Compound & Symmetry & Method & Remark & Energy relative to the composition-weighted average of ScHfPd6 and TiHfPd6 in their P4/mmm forms [meV/atom] \\
\hline
tetragonal Pd12Hf2TiSc & I4/mmm & vdW-DF2 & doubtful: it includes the strain energy of another functional's geometry & -8.428 \\